With PBEsol+D3(BJ), we obtain for rock-salt KBr (Fm-3m) (+1.5% uniaxial strain along [111]) an average electronic part of the relative permittivity of 2.607, a direction-averaged n(0) of 1.615 and an optical birefringence (extraordinary minus ordinary) of 0.002. As measured, unstrained KBr (Fm-3m) has a refractive index of 1.537 (long-wavelength limit, n infinity). As measured, unstrained KBr (rock-salt, Fm-3m) has an electronic permittivity of 2.33 (square of optical refractive index).

Calculations on Cd5HgSe4Te2 (P3m1) with PET-OMat-S+D3(BJ) (machine-learned potential) yield a softest optical mode frequency at q = 0 (negative if unstable) of 17.20 cm-1.